1. PtBaH4 in Immm: r²SCAN square root of the a-axis mean-square displacement of Ba at 298 K 0.115 Å, √⟨u_b²⟩ of Ba at 298 K 0.134 Å, u_rms,∥c(Ba, 298 K) 0.111 Å, square root of the a-axis mean-square displacement of Pt at 298 K 0.102 Å, √⟨u_b²⟩ of Pt at 298 K 0.118 Å, u_rms,∥c(Pt, 298 K) 0.107 Å
2. manganese selenogallate (MnGa2Se4) in I-42m: r²SCAN u_rms,∥c(Mn, 298 K) 0.108 Å, root-mean-square displacement of manganese perpendicular to the c axis at 298 K 0.123 Å, u_rms,∥c(Ga, 298 K) 0.113 Å, root-mean-square displacement of gallium perpendicular to the c axis at 298 K 0.102 Å, u_rms,∥c(Se, 298 K) 0.107 Å, root-mean-square displacement of selenium perpendicular to the c axis at 298 K 0.106 Å
3. Ga4MnMgSe8 in P-4: r2SCAN+rVV10 u_rms,∥c(Se, 298 K) 0.110 Å, root-mean-square displacement of selenium perpendicular to the c axis at 298 K 0.107 Å
4. Ga2Mg2Se3S2 in P-3m1: r2SCAN+rVV10 u_rms,∥c(Mg, 298 K) 0.113 Å, root-mean-square displacement of magnesium perpendicular to the c axis at 298 K 0.109 Å, u_rms,∥c(Ga, 298 K) 0.105 Å, root-mean-square displacement of gallium perpendicular to the c axis at 298 K 0.100 Å, u_rms,∥c(Se, 298 K) 0.101 Å, root-mean-square displacement of selenium perpendicular to the c axis at 298 K 0.096 Å